| formula | space group | case | theory | remark | result |
|---|---|---|---|---|---|
| a-In-Zn-O (cation ratio In:Zn = 5:1) | - | O atom (bonded to 2 In and 2 Zn; 2.54 Å from the defect) at an O vacancy with one H 3.4 Å away (charge -1; as H on metal; the missing O was bonded to 3 In and 1 Zn; the metals nearest to the vacant site are In at 1.7 Å, In at 2.0 Å, In at 2.4 Å, In at 2.5 Å and Zn at 3.7 Å) | r²SCAN | not checked against measurements; a learned potential made the glass; the structure isn't a minimum in HSE06; it may ionize in a larger cell; metals trap two of the electrons, and in HSE06 such forms are almost never as stable as charge +1; without the cell's charged background, about 0.2 eV higher per unit of positive charge; with the core hole its sign may differ | initial-state oxygen 1s core-electron binding energy minus its mean value in the film without defects 0.53 eV; O 1s BE shift (initial state only, same atom, defective minus pristine) 0.04 eV |
| 4H-SiC | P63mc, no. 186 | F_{i}–v_{Si} complex, quasi-cubic Si site, spin moment 1 μB in charge state -2 and 0 μB in charge state -3 | DD-r2SCAN | - | E(3-/2-) - E_VBM 3.12 eV; E_CBM - E(3-/2-) 0.38 eV |
| β-Si3N4(0001) with 6.0 NH2 and 6.0 NH per nm² after 6.0 NH2 per nm² were exchanged for Cl | - | one impact of a neutral 25 eV Ar atom, polar angle 0°, aim 0.1 Å from highest Si, trajectory clearing Cl at 1.7 Å above the top by 1.00 Å and Si at 0.1 Å below the top by 0.10 Å, T_slab = 0 K, depth origin at the host's highest atom, positive downward | r2SCAN molecular dynamics | one trajectory, not a mean | E_kin of the slab at 255 fs 5.97 eV; E_kin of the slab at 416.4 fs 3.48 eV |
| a-In-Ga-O (cation ratio In:Ga = 1:2) | - | O atom (bonded to 1 In and 2 Ga; 2.63 Å from the defect) at an O vacancy holding one H (charge +1; as H on metal; the missing O was bonded to 3 Ga; nearest metals Ga at 1.7 Å, Ga at 1.9 Å, Ga at 2.2 Å, In at 3.2 Å and Ga at 3.7 Å) | LAK on r2SCAN geometries | such values missed their lab check; a learned potential made the glass; includes a lasting rearrangement of the glass | ¹⁷O quadrupole coupling constant (C_Q) 5.11 MHz |
| a-In-Zn-O (cation ratio In:Zn = 1:5) | - | Zn atom (bonded to 4 O at 1.94 to 2.06 Å), no defects, quench #3 | LAK on r2SCAN geometries | such values missed their lab check; a learned potential made the glass | C_Q(⁶⁷Zn) 19.8 MHz |
| HfSiO4 in non-crystalline form | - | reaction Si-O + NH3 → Si-NH2 + H-O of one molecule with one Si-O bond, single site chosen for a low-energy product: bond length 1.59 Å, Si under attack bound to 4 O, departing O bound to 1 Si and 1 Hf with a bond angle of 103° | transition-state theory on r2SCAN+rVV10 | not checked against measurements; a learned potential made the glass; may be several orders of magnitude too high; the search is unsure in glasses with a metal; the highest of 2 saddles; no tunnelling or back reaction | log10 rate coefficient (s⁻¹, molecule already at the bond, 25 °C) -2.3; log10 of the rate in s⁻¹, normalized per bond, at the equilibrium gas loading for 1 bar and 25 °C -5.4 |
| Si dangling bond (backed by three O) with added F near the interface of nitrided SiO2 on Si0.75Ge0.25(110) strained to Si | - | in the amorphous SiO2, 6.1 Å away from interface 1 | HSE06 | one site in one model; the site was built around H, so may be tight; a lower structure may be missing; not checked against measurements | F passivation (binding) energy vs. interstitial F at 5.9 Å depth in amorphous SiO2, EF − EV = 0 in Si0.75Ge0.25, positive if bound 3.92 eV; binding energy of F relative to an interstitial F 5.9 Å into the amorphous SiO2, EF at the Si0.75Ge0.25 midgap (positive = bound) 3.56 eV; fluorine binding energy relative to the interstitial 5.9 Å inside amorphous SiO2, with the Fermi level at the Si0.75Ge0.25 conduction band minimum (positive if bound) 3.12 eV |
| Mo(PF3)6* dissociation into Mo(PF3)5* and PF3* on Mo(110) with 6.8 preadsorbed NH per nm² | - | cell cross-section 1.75 nm^2 | optB88-vdW//rev-vdW-DF2 | the same calculation in rev-vdW-DF2 missed its lab check on clean surfaces' barriers; only an estimate, as no saddle converged; the clean surface's value is doubtful | change in transition-state energy from the clean surface, with both energies relative to the gas -0.10 eV |
| amorphous InGaZnO_x (In/Ga/Zn molar ratio 10/1/1) | - | O atom (bonded to 3 In and 1 Zn; 2.80 Å from the defect) at an O vacancy holding two H (charge 0; as two H on metals; the missing O was bonded to 2 In and 1 Ga; nearest metals In at 1.8 Å, In at 2.1 Å, Ga at 2.9 Å, In at 3.2 Å and In at 3.5 Å) | r²SCAN | such values missed their lab check; a learned potential made the glass | ¹⁷O quadrupole coupling constant (C_Q) 3.70 MHz; EFG asymmetry parameter η 0.27 |
| conversion of surface-bound CH3CH(CH3)OH to surface-bound CH3CH(CH3)O and one H adatom on Ru(0001) with acac preadsorbed at an areal density of 2.5 nm⁻² | - | 1.59 nm² cell, acac: acetylacetonate | harmonic transition-state theory on rev-vdW-DF2 | this method missed its lab check on clean surfaces' barriers; the barrier may be too high, as the path starts above the reactants' lowest state; may be too fast, as any rise to the separated fragments isn't counted | log10 k_fwd (s⁻¹) at 200 °C 5.9; log10 k_fwd (s⁻¹) at 300 °C 7.2; log10 k_fwd (s⁻¹) at 400 °C 8.2 |
| bixbyite Y2O3 | - | Bi_{Y} center, Y sublattice position coordinated by 6 O atoms, mean separation 2.28 Å, total spin magnetization 0 μB (charge state +2), 1 μB (charge state +1) | HSE06 | one charge is never the lowest (negative U); such values missed their lab check | emission FWHM at 0 K for electron capture in charge state +2 0.69 eV |
| shorted PbTiO3-based FeCAP (P4mm phase, (001) orientation) with Au(001) electrodes | - | 16-cation-plane film, TiO2-terminated at the bottom and PbO-terminated at the top, Au (fcc) strained to the film in-plane lattice, sharp interfaces, single domain, polarization up toward the top electrode, plane numbering starting at the interface the polarization points away from | r2SCAN+rVV10 | not checked against measurements; the electrode is strained by up to 5.7% | plane-resolved DOS at E = EF in cation plane no. 7 5.3e-06 per eV per cation; plane-resolved DOS at E = EF in cation plane no. 8 4.3e-06 per eV per cation; plane-resolved DOS at E = EF in cation plane no. 9 2.1e-06 per eV per cation; plane-resolved DOS at E = EF in cation plane no. 10 3.5e-05 per eV per cation; plane-resolved DOS at E = EF in cation plane no. 11 5e-05 per eV per cation; plane-resolved DOS at E = EF in cation plane no. 12 0.00036 per eV per cation |
| bare tetragonal SrTiO3(001), TiO2-ended | - | ordered monolayer of the phosphonic acid C12H27O3P (R-PO(OH)2 → RPO3H* + H*, R = dodecyl, H* on a surface anion), grafting density 4.95 molecules/nm², 3 per simulation cell | r2SCAN+rVV10 on rev-vdW-DF2 geometries | not checked against measurements; a proton has passed between the heads, so the equation gives their average form | average reaction energy per adsorbate (uncoated surface and gas as reference, negative = favourable) -3.68 eV |
| baddeleyite-type HfO2 | - | W_{Hf}–La_{Hf} complex, charge -1, spin 1, about C1 symmetry, nucleus: O with 2 Hf at 2.05 to 2.09 Å and 1 W at 2.08 Å, 2.08 Å from the atom with the most spin | HSE06 | - | ¹⁷O A-tensor eigenvalue of smallest magnitude 2.64 MHz; intermediate-magnitude principal value of the ¹⁷O hyperfine tensor -2.85 MHz; ¹⁷O HFC principal value Aii (greatest in magnitude) 7.38 MHz; core-polarization contribution to the ¹⁷O isotropic hyperfine coupling constant 2.08 MHz |
| VSi2 | P6222, no. 180 | C40 crystal, shear plane (0001), shear direction [01-10], cell otherwise free to relax | RPBE | the same calculation in r2SCAN missed its lab check | ideal shear strength (first maximum of the true stress) 21.6 GPa |
| fluorinated wurtzite ZnO(10-10) (F coverage 11.9 nm⁻²) | - | surface O atom (bonded to 2 Zn, and to Si of the adsorbate; 1.3 Å below the adsorbate-free surface's top heavy atom) beside reacted SiCl4 (split into Cl3Si (on O) and Cl (on Zn)), areal coverage of 0.75 per square nanometer | HSE06 ΔSCF on r2SCAN+rVV10 geometries | its lab check passed, but had no case like this; the surface is metastable, as it has a lower form; other products may be lower | binding energy Eb of the oxygen 1s level with respect to the vacuum level of the surface without adsorbates (calibrated to one measured line) 538.58 eV; O 1s CLS relative to the substrate component 1.33 eV |
| C-doped BAs (F-43m, 5.7×10²⁰ cm⁻³, 1.56% of As sites substituted) | - | neutral dopants in a periodic supercell, undoped r2SCAN lattice parameters, without SOC | r²SCAN | the same calculation in HSE06 missed its lab check | calculated change in the gap between the host-like VBM and CBM on doping -0.007 eV |
| HfZrO4 | Pc, no. 7 | Ta_{Hf} center, polar orthorhombic phase, Hf and Zr in alternate (001) planes, charge 0, spin 1/2, about C1 symmetry, nucleus: Ta with 7 O at 2.03 to 2.27 Å, part of the defect and with the most spin | HSE06 | transition-metal guests' couplings missed their lab check; the orbital term is left out, and may be large; the isotropic part lacks core polarization; in a test radical the isotropic part was over 25% off the all-electron value | dipolar hyperfine coupling constant of ¹⁸¹Ta (T in A∥ = a_iso + 2T) -76.0 MHz |
| a bilayer of PtSSe (Se-Pt-S from the bottom) on GaS in AbbA AcB stacking | - | sites lettered from the bottom, anions in capitals, strained to a common lattice | optB86b-vdW | not checked against measurements; sensitive to the choice of valence shells | energy difference from the AbbA BaC stacking order 66.69 meV per unit cell; d_int (distance between the layers' facing atomic planes) 3.758 Å |
| nitrogen substituting for oxygen together with added hydrogen near the amorphous SiO2/amorphous InGaZnO4 interface | - | in the amorphous InGaZnO4, 6.3 Å away from interface 2 | HSE06 | one site in one model | net spin magnetic moment in charge state +2 0.00 μ_B |
| wurtzite GaN | P63mc | Al on Ga's site next to Cd on Ga's site, charge -1, atom: Cd with 4 N at 2.18 to 2.19 Å, part of the defect | r²SCAN | - | ground-state q_Bader(Cd) 0.98 e |
| C | Fd-3m, no. 227 | N interstitial at the Lomer dislocation, Burgers vector 1/2⟨110⟩, line along ⟨110⟩, glide plane (001), core structure: 5/7 ring, one defect per 10.1 Å of line | r²SCAN | not checked against measurements; the crystal between the cell's cores is strongly sheared | (0/-1) transition level above the bulk valence band maximum for the defect at the dislocation core 1.60 eV; Fermi level above the bulk VBM at which the defect in the bulk changes between charge states +1 and 0 0.21 eV; Fermi level above the bulk VBM at which the defect in the bulk changes between charge states 0 and -1 3.47 eV |
| amorphous InGaZnO_x (In/Ga/Zn molar ratio 2/1/1) | - | O atom (bonded to 3 In and 1 Zn; 2.52 Å from the defect) at interstitial H (charge +1; as a hydroxyl; nearest metals Zn at 2.5 Å, In at 2.5 Å, Ga at 2.7 Å, In at 2.7 Å and In at 2.9 Å) | LAK on r2SCAN geometries | such values missed their lab check; a learned potential made the glass; includes a lasting rearrangement of the glass | ¹⁷O quadrupole coupling constant (C_Q) 1.67 MHz |
| TaN | P-6m2, no. 187 | S at a vacancy trap on the N sublattice, S adjacent to 6 Ta and 8 N | r²SCAN | - | shortest S-Ta interatomic distance 2.33 Å; shortest S-N interatomic distance 2.92 Å; d(S–V_N) with the vacancy at the nearest ideal N site 0.00 Å |
| a (110) superlattice of rock-salt MgO and ZnO | - | 3 and 1 cation planes in turn, stress-free, space group Pmmm, pseudocubic axes a ≤ b, single domain at 0 K and fixed strain | LDA | not checked against measurements; r2SCAN+rVV10 misses the rise in permittivity seen in real (Be,Mg)O films | lowest principal value of the static dielectric constant κ 11.5; middle eigenvalue of ε_static 11.8; largest principal static dielectric constant 12.6 |
| beta-Ga2O3 | C2/m, no. 12 | Li_{i}–Li_{Ga} complex, charge 0, spin 1/2, on the Ga site with 4 O at a mean 1.84 Å, about C1 symmetry, nucleus: Ga with 4 O at 1.82 to 1.86 Å, 3.31 Å from the atom with the most spin | PBEsol on HSE06 geometries | a lower, rearranged state exists; the isotropic part lacks core polarization | Fermi contact term for ⁶⁹Ga -23.4 MHz; ⁶⁹Ga anisotropic hyperfine parameter b (A∥ = a + 2b) 0.69 MHz |
| wurtzite AlN | - | K_{Al} center, spin state with total moment 0 μB for defect charge 0 and 1 μB for defect charge -1 | HISS | the spin is unsure; may be a broken-symmetry spin state; this method missed its lab check | acceptor ionization energy (-/0) 2.16 eV; E_CBM - E(-/0) 4.46 eV |
| amorphous In-Ga-Zn oxide (In:Ga:Zn = 2:3:1) | - | Ga atom (bonded to 4 O at 1.83 to 1.89 Å) (the lower in coupling of 2 such), defect-free, quenched sample 7 | r2SCAN with semicore states | such values missed their lab check; a learned potential made the glass | C_Q(⁷¹Ga) 17.8 MHz |
| uncoated RuO2(110) substrate | - | ordered monolayer of the phosphonic acid C8H19O3P (R-PO(OH)2 → RPO3H* + H*, R = octyl, H* on a surface anion), grafting density 2.55 molecules/nm², 1 per simulation cell | rev-vdW-DF2 | this kind of calculation missed its lab check; r2SCAN+rVV10's magnetism here may be an artefact; such tilts were far too large; without spin, though the layer may be magnetic | cant angle of the chains from the surface normal 65 deg |
| rutile SnO2 | P42/mnm | W on Sn's site, charge +1, spin 1/2, about D2h symmetry, nucleus: O with 3 Sn at 2.05 to 2.06 Å, 4.98 Å from the atom with the most spin, mean of 4 alike | HSE06 | sensitive to the k-mesh; rough, as it's sensitive to the k-mesh | ¹⁷O A-tensor eigenvalue of smallest magnitude -0.22 MHz; intermediate-magnitude principal value of the ¹⁷O hyperfine tensor -0.27 MHz; ¹⁷O HFC principal value Aii (greatest in magnitude) -1.89 MHz; core-polarization contribution to the ¹⁷O isotropic hyperfine coupling constant 0.36 MHz |
| zinc-blende ZnS | - | Pd_{i} center | HSE06 | a lower state may be missing; this method missed its lab check on levels | zero-phonon line (ZPL) for electron capture at q = +1 2.45 eV; relaxation energy E_rel (electron capture, initial charge +1) 0.91 eV; luminescence band maximum for radiative capture of an electron by the defect with charge +1 1.54 eV; emission FWHM at room temperature for electron capture in charge state +1 0.52 eV |
| the reaction Hf(NH)I* → HfI* + NH* on Hf/N-terminated HfN(100) | - | - | optB88-vdW//rev-vdW-DF2 | the same calculation in rev-vdW-DF2 missed its lab check; the saddle is mainly another motion than the bond's breaking | activation energy (Ea) relative to the adsorbed reactant state 2.79 eV |